First-principles data

## monoclinic Li3InRh2O6 [C2/m, no. 12]
r²SCAN shifted to the HSE06 gap results
index of refraction at 589 nm for light polarized perpendicular to the ab-plane: 2.13
index of refraction for a-polarized light (589 nm): 2.32
refractive index for 589 nm light polarised parallel to the b-axis: 2.36

## tetragonal Li2BaSb2 [I4/mmm, no. 139]
r²SCAN+rVV10 shifted to the HSE06 gap results
no(589 nm): 3.38
real part of the refractive index for E ∥ c at 589 nm: 3.42

## CaNiSi2O6 clinopyroxene
r²SCAN+U shifted to the HSE06 gap results
n (λ = 589 nm, E at 34° to c): 1.71
refractive index for 589 nm light polarised parallel to the b-axis: 1.73
n (λ = 589 nm, E at 50° to a): 1.75
lab value: refractive index = 1.7513 (clinopyroxene, at 589 nm, middle principal value)

## LaNpO2Cl2 [P4mm]
r²SCAN shifted to the HSE06 gap results
no(589 nm): 2.11
real part of the refractive index for E ∥ c at 589 nm: 2.03

## C11H13NO4 [P-1]
r²SCAN+rVV10 shifted to the HSE06 gap results
n(589 nm) nearly ⊥ bc: 1.52
principal refractive index at 589 nm (11° from b): 1.89
n (λ = 589 nm, E at 12° to c): 1.93

## triclinic C6H6BIO2 [P-1, no. 2]
r²SCAN+rVV10 shifted to the HSE06 gap results
n (λ = 589 nm, E at 42° to a): 1.60
n (λ = 589 nm, E at 40° to c): 1.91
principal refractive index at 589 nm (47° from b): 2.07

## triclinic C24H32CuN4O6 [P-1, no. 2]
r²SCAN+rVV10 shifted to the HSE06 gap results
n (λ = 589 nm, E at 18° to c): 1.54
principal refractive index at 589 nm (35° from b): 1.72
n (λ = 589 nm, E at 27° to a): 1.82

## monoclinic TlBiCuCl6 [C2, no. 5]
r²SCAN+rVV10 shifted to the HSE06 gap results
n (λ = 589 nm, E at 40° to c): 2.08
refractive index for 589 nm light polarised parallel to the b-axis: 2.25
n (λ = 589 nm, E at 45° to a): 2.54